First-principles data

Q: What does DFT (PBE) give for Ni2Ag3Cu2Ga in Pmmm (-1% biaxial strain in the (001) plane)?
A: The total density of states (TDOS) at EF is 0.306 states/eV per atom and the energy difference ΔE with respect to the unstrained lattice is 1.001 meV per atom.